DFT results

With MEAM (force field), we obtain for PdNi (space group R-3m) (-1.5% strain along [11-20], no Poisson relaxation) an energy difference ΔE with respect to the unstrained lattice of 2.878 meV atom⁻¹ and a σ (uniaxial, tension positive) of -4.814 GPa. With LDA, we obtain for cubic perovskite cesium magnesium fluoride (remark: without LO-TO splitting) a highest optical phonon frequency at Γ of 343 cm-1. Calculations on trigonal selenium (space group P3121) with HSE06 yield a calculated bandgap energy of 1.62 eV. Measurements on it find a band gap of 1.8 eV (grey (trigonal)). With PBE, we obtain for ZrSSe (space group R3m) (remark: doubtful: differences from other cells or methods may come from unequal k-meshes, smearings or other settings) a G_Hill of 24.15 GPa, a Young's modulus E in the Hill approximation of 59.43 GPa, a single-crystal elastic constant C11 of 73.71 GPa, a single-crystal elastic constant C12 of 20.98 GPa, a single-crystal elastic constant C13 of 16.29 GPa and a single-crystal elastic constant C33 of 76.03 GPa.